Computed values

PBE run on SrGeCO in P3m1 finished: theoretical band gap = 0.00 eV
PBEsol run on ordered LiTa0.5Nb0.5O3 in P4/m, no. 83 finished: theoretical band gap = 1.99 eV